DFT results

With r2SCAN+rVV10, we obtain for ZrCl<sub>4</sub> on AlN(10-10) where each outermost Al holds one OH and each outermost N holds one H (molecularly adsorbed at 1.08 per nm²) (remark: the surface is metastable, as it has a lower form) a net Bader charge on the adsorbate of -0.12 e and a vacuum level shift on adsorption of 1.50 eV.
Calculations on N2 adsorbed on Mo(321) precovered with 12.6 NH per nm² (1.11 nm² cell) with rev-vdW-DF2 yield a net Bader charge on the adsorbate of -0.40 e, a work function change on adsorption of 0.30 eV and a highest harmonic wavenumber of the adsorbate of 2021 cm-1.
With rev-vdW-DF2, we obtain for SiCl<sub>3</sub>* on Mo<sub>3</sub>Si(110) (Si-terminated) with 8.9 O per nm² pre-adsorbed (supercell area of 1.35 nm²) (remark: the layer has a lower arrangement that the search missed) a net Bader charge on the adsorbate of -0.09 e, a work function change on adsorption of 0.16 eV and a highest harmonic wavenumber of the adsorbate of 551 cm-1.
Calculations on EtSH adsorbed on bare diamond(100), with symmetric dimers (2×1) (molecularly adsorbed at 0.99 per nm²) with r2SCAN+rVV10 (remark: a lower magnetic state wasn't used; at best metastable, as a reacted form is lower in r2SCAN+rVV10) yield a net Bader charge on the adsorbate of 0.27 e and a vacuum level shift on adsorption of -0.95 eV.